* defect-free O site near the all-amorphous interface of HfO2 on InGa3Zn2O8, 0.9 Å into the amorphous HfO2 from interface 2, total charge +1, reaction: O-H → H on another O, sought towards the channel's middle: HISS (remark: one path at one site in one model; the reactants have a lower arrangement; not checked against measurements) activation energy of the forward reaction 0.62 eV, energy difference between final and initial states, E_f − E_i -0.17 eV
* an As dangling bond (backed by one As, one Ga and one In) near the interface of Al2O3 on As-terminated In0.5Ga0.5As(001), 1.3 Å into the In0.5Ga0.5As from interface 1, the upper As-terminated (001) face of In0.5Ga0.5As against Al2O3, total charge 0, reaction: As• + H2 → As-H + H: r2SCAN (remark: one path at one site in one model; the released atom ends up bonded, not free; the reactants have a lower arrangement; not checked against measurements) activation energy of the forward reaction 0.98 eV
* C dangling bond (three Si back bonds) near the interface of SiO2 with the polar faces of 4H-SiC, 0.8 Å into the 4H-SiC from interface 2, the C face, (000-1), of 4H-SiC against SiO2, total charge 0, reaction: C-H + H2O → C-OH + H2: RPBE (remark: one path at one site in one model; not checked against measurements) activation energy of the forward reaction 3.83 eV, reverse energy barrier 1.72 eV, energy difference between final and initial states, E_f − E_i 2.11 eV
* N vacancy near the Si3N4/polar-GaN interfaces, 3.3 Å into the GaN from interface 2, the N face, (000-1), of GaN against Si3N4, total charge +2, reaction: H in the N vacancy → the vacancy + H on a nearby anion: HSE06 (remark: one path at one site in one model; a higher saddle may be missing; not checked against measurements) activation energy of the forward reaction 1.62 eV, reverse energy barrier 2.27 eV
* a regular Si-O bond near the interface of amorphous La2O3 on amorphous SiO2, 2.7 Å into the amorphous SiO2 from interface 1, total charge 0, reaction: Si-O + H2O → Si-OH + H-O: RPBE (remark: one path at one site in one model; more than one step, with one saddle converged; not checked against measurements) activation energy of the forward reaction 0.25 eV, reverse energy barrier 1.66 eV
* DB_N (back bonds to two Si) near the Si(001)/SiO2 interface (nitrided SiO2), 1.9 Å into the amorphous SiO2 from interface 2, total charge 0, reaction: N-H → bare N + H on a nearby anion: HISS (remark: one path at one site in one model; not checked against measurements) activation energy of the forward reaction 3.34 eV, reverse energy barrier 0.70 eV, energy difference between final and initial states, E_f − E_i 2.64 eV
* trivalent Ge center back-bonded to two Ge atoms and one O atom near the Ge(001)/GeO2 interface, 0.9 Å into the Ge from interface 1, total charge 0, reaction: Ge-H + HF → Ge-F + H2: RPBE (remark: one path at one site in one model; not checked against measurements) activation energy of the forward reaction 1.35 eV, reverse energy barrier 1.43 eV, energy difference between final and initial states, E_f − E_i -0.08 eV
* Si dangling bond (backed by one Ge, one O and one Si) near the interface of HfO2/SiO2 on Si0.75Ge0.25(001) strained to Si, 0.6 Å into the Si0.75Ge0.25 from interface 1, the upper (001) face of Si0.75Ge0.25 against SiO2, total charge 0, reaction: among the atoms of Si-Cl + H2O, a step that breaks Si-Cl and O-H and forms Si-O, Hf-Cl and O-H: HSE06 (remark: one path at one site in one model; a more direct path may be much lower; not checked against measurements) activation energy of the forward reaction 1.91 eV, reverse energy barrier 4.00 eV
* a Ge dangling bond (backed by three Si) near the interface of SiO2 on relaxed Si0.75Ge0.25(001), 0.5 Å into the Si0.75Ge0.25 from interface 2, total charge +1, reaction: Ge-H + H on an anion → bare Ge + H2: HSE06 (remark: one path at one site in one model; this method missed its lab check) activation energy of the forward reaction 0.41 eV, reverse energy barrier 0.13 eV, energy difference between final and initial states, E_f − E_i 0.27 eV
* a Ga dangling bond (backed by three N) near the interface of SiO2 on the polar faces of GaN, 0.7 Å into the GaN from interface 1, the Ga face, (0001), of GaN against SiO2, total charge 0, reaction: Ga-H + H2O → Ga-OH + H2: r2SCAN+rVV10 (remark: one path at one site in one model; an end point may not be fully relaxed; more than one step, with one saddle converged; not checked against measurements) activation energy of the forward reaction 2.63 eV
* O vacancy close to the GaN(0001)/Al2O3 interface, 1.1 Å into the amorphous Al2O3 from interface 1, the Ga face, (0001), of GaN against Al2O3, total charge 0, reaction: the O vacancy + H2 → 2 H on its cations: r2SCAN+rVV10 (remark: one path at one site in one model; not checked against measurements) activation energy of the forward reaction 0.41 eV, reverse energy barrier 1.77 eV, energy difference between final and initial states, E_f − E_i -1.36 eV
* missing O atom near the interface of amorphous HfO2 with amorphous SiO2, 1.5 Å into the amorphous SiO2 from interface 1, total charge 0, reaction: the O vacancy + H2 → 2 H on its cations: r2SCAN+rVV10 (remark: one path at one site in one model; the H2 is bound to the site; not checked against measurements) activation energy of the forward reaction 0.13 eV, reverse energy barrier 0.81 eV, energy difference between final and initial states, E_f − E_i -0.68 eV
* pristine In–O bond near the a-SiO2/a-InGaZnO4 interface (structural model 2), 0.4 Å into the amorphous SiO2 from interface 1, total charge 0, reaction: among the atoms of In-O + H2, a step that breaks H-H and forms In-H and O-H: r2SCAN+rVV10 (remark: one path at one site in one model; a more direct path may be much lower; not checked against measurements) activation energy of the forward reaction 1.58 eV, reverse energy barrier 0.22 eV
* unsaturated bond on a Si atom bonded to three other Si atoms, close to the interface of HfSiO4 on Si(001), 0.5 Å into the Si from interface 2, the lower (001) face of Si against HfSiO4, total charge +1, reaction: Si-H + H in a bond of the channel → bare Si + H2: HSE06 (remark: one path at one site in one model; the H2 is bound to the site; this method missed its lab check) activation energy of the forward reaction 0.74 eV, reverse energy barrier 0.55 eV, energy difference between final and initial states, E_f − E_i 0.19 eV
* defect-free O site near the all-amorphous interface of HfO2 on InGaZnO4, 4.1 Å into the amorphous InGaZnO4 from interface 2, total charge +1, reaction: O-H → H on another O, sought towards the channel's middle: r2SCAN (remark: one path at one site in one model; not checked against measurements) activation energy of the forward reaction 0.73 eV
* oxygen vacancy (V_O) in the vicinity of the Si4O5N2/Si(001) interface, 0.3 Å into the amorphous Si4O5N2 from interface 1, total charge 0, reaction: Si-Si + HCl → Si-Cl + H-Si: r2SCAN (remark: one path at one site in one model; not checked against measurements) activation energy of the forward reaction 1.62 eV, reverse energy barrier 1.56 eV, energy difference between final and initial states, E_f − E_i 0.06 eV
* N dangling bond (backed by two Si) near the interface of Si3N4 on the polar faces of Al0.25Ga0.75N, 2.7 Å into the amorphous Si3N4 from interface 1, the metal face, (0001), of Al0.25Ga0.75N against Si3N4, total charge 0, reaction: N-H → bare N + H on a nearby anion: HISS (remark: one path at one site in one model; not checked against measurements) activation energy of the forward reaction 1.15 eV, reverse energy barrier 0.31 eV, energy difference between final and initial states, E_f − E_i 0.84 eV
* S vacancy near the interface of amorphous HfO2 on monolayer MoS2, 1.5 Å into the monolayer MoS2 from interface 1, total charge +1, reaction: H in the S vacancy → the vacancy + H on a nearby anion: HISS (remark: one path at one site in one model; not checked against measurements) activation energy of the forward reaction 1.58 eV
* O vacancy close to the GaN(0001)/Al2SiO5 interface, 0.8 Å into the amorphous Al2SiO5 from interface 1, the Ga face, (0001), of GaN against Al2SiO5, total charge +1, reaction: H in the O vacancy → the vacancy + H on a nearby anion: r2SCAN (remark: one path at one site in one model; not checked against measurements) activation energy of the forward reaction 2.51 eV
* single O vacancy near where noncrystalline Al2O3 meets the (11-20) face of ZnO, 2.1 Å into the amorphous Al2O3 from interface 1, total charge +1, reaction: H in the O vacancy → the vacancy + H on a nearby anion: r2SCAN (remark: one path at one site in one model; not checked against measurements) activation energy of the forward reaction 2.68 eV
* a regular Si-O bond near the interface of Al2O3 on Si(001), 0.0 Å into the Si from interface 1, the upper (001) face of Si against Al2O3, total charge 0, reaction: Si-O + H2 → Si-H + H-O: r2SCAN (remark: one path at one site in one model; not checked against measurements) activation energy of the forward reaction 2.37 eV, reverse energy barrier 0.53 eV, energy difference between final and initial states, E_f − E_i 1.85 eV
* trivalent Ge center back-bonded to two Ge atoms and one O atom near the Ge(001)/Al2O3 interface, 0.9 Å into the Ge from interface 1, the upper (001) face of Ge against Al2O3, total charge +1, reaction: Ge-H + H on an anion → bare Ge + H2: HSE06 (remark: one path at one site in one model; the bonds that change differ from those named; not checked against measurements) activation energy of the forward reaction 1.80 eV
* missing O atom near the interface of amorphous Al2O3 with amorphous InGaZn4O7, 0.4 Å into the amorphous Al2O3 from interface 2, total charge +1, reaction: H in the O vacancy → the vacancy + H on a nearby anion: r2SCAN (remark: one path at one site in one model; not checked against measurements) activation energy of the forward reaction 1.32 eV, reverse energy barrier 0.63 eV, energy difference between final and initial states, E_f − E_i 0.69 eV
* a regular O atom near the interface of amorphous Al2O3 on amorphous InGaZnO4, 0.2 Å into the amorphous InGaZnO4 from interface 1, total charge +1, reaction: O-H → H on another O, sought towards the channel's middle: HISS (remark: one path at one site in one model; not checked against measurements) activation energy of the forward reaction 0.13 eV, reverse energy barrier 0.39 eV, energy difference between final and initial states, E_f − E_i -0.26 eV